DFT results

Crystal & Symmetry & Theory & Directionally averaged hole effective mass (harmonic mean) [m_0] \\
\hline
ZrHf2SSe5 & P3m1 & DFT-PBEsol & 0.235 \\